Computed values

compound  functional  remark  result
the gas-phase oxidative addition CuI + CH3CH2I → Cu(C2H5)I2  r²SCAN-D4 on a saddle from the learned potential OrbMol-v2  not checked against measurements; DFT didn't confirm this saddle; backside and radical paths weren't searched  electronic energy of the singlet transition state relative to the separated reactants -93.8 kJ/mol
silylation channel of the gas-phase RuCl₄ + SiH₂Cl₂ reaction leading to Ru(SiHCl₂)Cl₃ + HCl  r²SCAN-D4 on a saddle from the learned potential OrbMol-v2  not checked against measurements; DFT didn't confirm this saddle; a ground state's spin is unsure  E(TS) − E(separated reactants), triplet path -9.6 kJ/mol
gas-phase formation of IrCl₂F₄ and HF from IrClF₅ and HCl by protonolysis  r²SCAN-D4 on a saddle from the learned potential OrbMol-v2  not checked against measurements; DFT didn't confirm this saddle; strong spin-orbit coupling is left out  transition-state electronic energy relative to the separated reactants (quartet path, step 1 of 2) 39.1 kJ/mol
the gas-phase ligand exchange WOCl4 + Ga(CH3)3 → WO(CH3)Cl3 + Ga(CH3)2Cl  PW6B95-D3(BJ) on a saddle from the learned potential OrbMol-v2  not checked against measurements; DFT didn't confirm this saddle  electronic energy of the transition state for step 1 of 2 on the singlet pathway relative to the separated reactants -21.2 kJ/mol
gas-phase protolysis Ti(N(CH3)2)2Cl2 + N2H4 → Ti(N(CH3)2)2(NH2NH)Cl + HCl  ωB97M-V on a saddle from the learned potential OrbMol-v2  not checked against measurements; DFT didn't confirm this saddle  electronic energy of the transition state for step 2 of 2 on the singlet pathway relative to the separated reactants 28.2 kJ/mol
bimolecular gas-phase abstraction step Br + Sn(CH₃)₄ → Sn(CH₂)(CH₃)₃ + HBr  ωB97M-V on a saddle from the learned potential OrbMol-v2  not checked against measurements; DFT didn't confirm this saddle  saddle-point electronic energy relative to the reactant asymptote on the doublet potential energy surface 48.4 kJ/mol
the gas-phase protolysis MoH2Cl3 + H2 → MoH3Cl2 + HCl  PW6B95-D3(BJ) on a saddle from the learned potential OrbMol-v2  not checked against measurements; DFT didn't confirm this saddle  saddle-point electronic energy relative to the reactant asymptote on the doublet potential energy surface 105.2 kJ/mol
vapor-phase conversion of CoCl₂ into CoH(CH₃O)Cl₂ via CH₃OH oxidative addition  ωB97M-V on a saddle from the learned potential OrbMol-v2  not checked against measurements; DFT didn't confirm this saddle  transition-state electronic energy relative to the separated reactants (quartet path) 243.1 kJ/mol